First-principles data

ZnTa2N4 (Fd-3m), neutral N vacancy, 28-atom cell, from the pure elements by hybrid DFT (HSE06) (remark: doubtful: it includes the strain energy of another functional's geometry) → defect formation enthalpy ΔH<sub>f</sub> 2.90 eV
ZrAuGa (Pnma), (110) surface, 6.9 Å film by SOGGA (remark: doubtful: it includes the strain energy of another functional's geometry) → surface energy per unit area 1.96 J m-2
orthorhombic Ag<sub>2</sub>GeSbS<sub>4</sub> (Pmn2<sub>1</sub>, #31), (010) facet, 12.0 Å film by HISS → computed E<sub>g</sub> 0.00 eV
orthorhombic Fe<sub>3</sub>N<sub>2</sub> (Pnma, #62), (001) facet, 5.5 Å film by DFT (r2SCAN) → WF 4.51 eV